First-principles data

tetragonal SnCdAg₂Te₄ in I4̄ | r2SCAN+rVV10 | shear modulus G: 13 GPa | E: 35 GPa
orthorhombic Na₂CsP in Pmmn | HSE06 | calculated minimum direct band gap: 1.08 eV
rhombohedral Sc₂SbTe in R3̄m | r2SCAN+rVV10 | calculated E_gap: 0.00 eV
(110) monoclinic Cu₃Pd₄ surface in C2/m | r2SCAN | work function: 4.78 eV